First-principles data

Calculations on LaOs2 [P63/mmc] (r2SCAN structure) with LAK yield a G/A (ballistic) across (0001) of 0.488 ×10¹⁵ S/m², a G/A (ballistic) across (101̄0) of 0.605 ×10¹⁵ S/m², a G/A (ballistic) across (112̄0) of 0.615 ×10¹⁵ S/m² and a G/A (ballistic) across (101̄1) of 0.615 ×10¹⁵ S/m².

Calculations on the point defect Be(Si) in 4H-SiC (ground-state configuration in each charge state) with HSE06 hybrid DFT (remark: the spin is unsure; not checked against measurements) yield a (0/-) defect level above the top of the valence band of 0.43 eV, a dε(0/-1)/dP, referenced to the VBM of 2 meV/GPa and a pressure coefficient of E_C − ε(0/-1) of 0 meV/GPa. As measured, SiC (6H, P63mc) has a defect level above the valence band of 0.38 eV (for Be, acceptor, Hall analysis).

With harmonic transition-state theory on r²SCAN+rVV10//rev-vdW-DF2, we obtain for the reaction Mo((CH3)3CN)2(N(CH3)2)2* + O* → Mo((CH3)3CN)2(CH3NCH2)(N(CH3)2)* + OH* on Mo(110) precovered with 4.6 O per nm² (surface cell area 1.75 nm²) (remark: the same calculation in rev-vdW-DF2 missed its lab check on clean surfaces' barriers; may be too fast, as any rise to the separated fragments isn't counted) a base-10 logarithm of the per-site forward rate constant in s⁻¹ at 200 °C and unit coverages of -3.6, a base-10 logarithm of the per-site forward rate constant in s⁻¹ at 300 °C and unit coverages of -0.8 and a base-10 logarithm of the per-site forward rate constant in s⁻¹ at 400 °C and unit coverages of 1.1.

With transition-state theory on r²SCAN+rVV10, we obtain for the reaction [C2H5O]* + Hf(NMe2)4 → NMe2* + [C2H5O]Hf(NMe2)3 (Hf(NMe2)4 = tetrakis(dimethylamido)hafnium) at a full inhibitor layer of ethanol (bound by EtOH + OH* → C2H5O* + H2O; 5.9 per nm²) on amorphous HfO₂ with 6.7 OH/nm² (1.19 nm² supercell, gas pressure 10 Pa) (remark: not checked against measurements; from a constrained structure, not a true saddle; one patch of a glass that a learned potential made; with estimated vibrations) an Arrhenius E_a of the reaction from the adsorbed state at 250 °C of 2.54 eV, a log10(ν / s⁻¹) of the reaction out of the adsorbed state at 250 °C of 7.5, a log10 of the rate constant from the adsorbed state in s⁻¹ at 250 °C of -17.0, a log10 of the reverse rate constant in s⁻¹ at 250 °C of -5.1 and a log10 of the reaction probability per surface collision at 250 °C of -29.1.

Calculations on Ru(CH₃)(CO)₂* dissociation into Ru(CO)₂* and CH₃* on Ru(0001) with harmonic transition-state theory on RPBE//rev-vdW-DF2 (remark: no saddle, as the path falls straight to the products) yield a log10 k_f(200 °C) in s⁻¹ of 9.8, a log10 k_f(300 °C) in s⁻¹ of 10.4, a log10 k_f(400 °C) in s⁻¹ of 10.8 and a log10 of the backward rate constant in site⁻¹ s⁻¹ at 300 °C and unit coverages of 10.0.

With HSE06 hybrid DFT, we obtain for the point defect Znᵢ in zinc-blende Si₀.₅Ge₀.₅ [F4̄3m] (ordered alloy, lowest-energy configuration for each charge state) (remark: not checked against measurements) a variation in defect formation energy with Fermi level at the top of the valence band, charge state +2, isotropic volume change of -1.5% of 112 meV, a variation in defect formation energy with Fermi level at the top of the valence band, charge state +2, isotropic volume change of +1.5% of -107 meV, a formation enthalpy change of the defect in charge state +2 with -2% equibiaxial strain in the (001) plane, Fermi energy at the valence-band edge of 385 meV, a ΔE_f (q = +2, E_F = E_VBM) at -1% strain under uniaxial stress along [110] of 187 meV and a ΔE_f (q = +2, E_F = E_VBM) at +1% strain under uniaxial stress along [110] of 37 meV.

With r2SCAN meta-GGA, we obtain for an O atom (bonded to 2 In and 2 Zn; 2.81 Å from the defect) at interstitial H (charge -1; as a hydroxyl; nearest metals Zn at 2.2 Å, Zn at 2.3 Å, In at 2.5 Å, In at 2.6 Å and In at 2.7 Å) in amorphous InGaZnO4 (cooled at 270 K/ps) (remark: such values missed their lab check; a learned potential made the glass; metals trap two of the electrons, and in HSE06 such forms are almost never as stable as charge +1; includes a lasting rearrangement of the glass) an oxygen-17 quadrupolar coupling C_Q of -1.69 MHz and an asymmetry η_Q of the quadrupole coupling tensor of 0.88.

Calculations on an isolated slab with 3 metal-atom layers built from bulk non-polar Pbcn ZrO₂ in the (101) orientation (indexed with a = 5.0 Å, b = 5.6 Å, c = 5.2 Å, no adsorbates) with r²SCAN+rVV10 (remark: not checked against measurements; the Pbcn crystal isn't quite a minimum; the film left that phase as it relaxed, and what it became depends on the search) yield a cation layer 1 effective coordination number (layers numbered from the higher-vacuum-level side) of 4.0, a cation layer 2 effective coordination number (layers numbered from the higher-vacuum-level side) of 5.6 and a cation layer 3 effective coordination number (layers numbered from the higher-vacuum-level side) of 5.4.